r²SCAN gives GaMgSiAs₃ (No. 17) an EPC constant λ at a p-type doping level of 0.1 holes/atom (r2SCAN) of 0.67, an Allen–Dynes log-average phonon frequency (0.1 holes/atom, r2SCAN) of 13.1 meV, an anisotropic T_c at a doping of 0.1 holes per atom (r2SCAN) of 4.6 K and a r2SCAN T_c for p-type doping of 0.1 holes per atom of 4.2 K.
r²SCAN predicts that BeAsP (Pna21) has an EPC constant λ at a p-type doping level of 0.1 holes/atom (r2SCAN) of 0.92, an Allen–Dynes log-average phonon frequency (0.1 holes/atom, r2SCAN) of 20.0 meV, an anisotropic T_c at a doping of 0.1 holes per atom (r2SCAN) of 14.7 K and a r2SCAN T_c for p-type doping of 0.1 holes per atom of 13.6 K.
r²SCAN gives stannite copper zinc germanium selenide an EPC constant λ at a p-type doping level of 0.1 holes/atom (r2SCAN) of 0.28, an Allen–Dynes log-average phonon frequency (0.1 holes/atom, r2SCAN) of 11.8 meV, an anisotropic T_c at a doping of 0.1 holes per atom (r2SCAN) of 0.0 K and a r2SCAN T_c for p-type doping of 0.1 holes per atom of 0.0 K.
r²SCAN predicts that CdSb₂ (No. 98) has an EPC constant λ at a p-type doping level of 0.1 holes/atom (r2SCAN) of 0.90, an Allen–Dynes log-average phonon frequency (0.1 holes/atom, r2SCAN) of 6.6 meV, an anisotropic T_c at a doping of 0.1 holes per atom (r2SCAN) of 4.4 K and a r2SCAN T_c for p-type doping of 0.1 holes per atom of 4.3 K.
r²SCAN gives TeSe (No. 1) an EPC constant λ at a p-type doping level of 0.1 holes/atom (r2SCAN) of 0.49, an Allen–Dynes log-average phonon frequency (0.1 holes/atom, r2SCAN) of 8.0 meV, an anisotropic T_c at a doping of 0.1 holes per atom (r2SCAN) of 0.9 K and a r2SCAN T_c for p-type doping of 0.1 holes per atom of 0.9 K.
r²SCAN gives BiSbTe3 (P2/m) an EPC constant λ at a p-type doping level of 0.1 holes/atom (r2SCAN) of 0.68, an Allen–Dynes log-average phonon frequency (0.1 holes/atom, r2SCAN) of 6.4 meV, an anisotropic T_c at a doping of 0.1 holes per atom (r2SCAN) of 2.4 K and a r2SCAN T_c for p-type doping of 0.1 holes per atom of 2.2 K.